{"formula": "hydrolysis of the Si–N bond in the silicon nitride cluster model SiF3-N(SiH3)2 by water in aqueous solution", "case": "1 further explicit water, in pure water, associative path", "xc": "LC-ωPBE-D3(BJ)/SMD//B3LYP-D4", "remark": "this method missed its lab check; the vibrations don't confirm a saddle", "Gibbs energy of the first transition state relative to the separated reactants (Si-O forms, 25 °C) [kJ/mol]": 30.5}